According to r2SCAN+rVV10, SrCaCdBiAs (Cmc21, orthorhombic) has an electron effective mass of 0.24 m_e.

At the r2SCAN+rVV10 level, C3H9Br2N (P21/c, monoclinic) shows an electron effective mass of 3.20 m_e.

According to DFT (r2SCAN), K2(SH)(SeH) (Pm, monoclinic) has an electron effective mass of 0.42 m_e.

According to DFT (r2SCAN), Cs2CuHgF6 (I4/mmm) has an electron effective mass of 2.60 m_e.

At the r2SCAN+rVV10 level, Ba2AtBrF2 (P4mm, tetragonal) shows an electron effective mass of 0.51 m_e.

According to DFT (r2SCAN), Li3In(BO3)2 (P21/c, monoclinic) has an electron effective mass of 0.63 m_e.

According to DFT (r2SCAN), RbPt(SO4)2 (P-1) has an electron effective mass of 8.50 m_e.

At the r2SCAN+U level, Fe3O2(PO4)2 (P21/c, monoclinic) shows an electron effective mass of 20.00 m_e.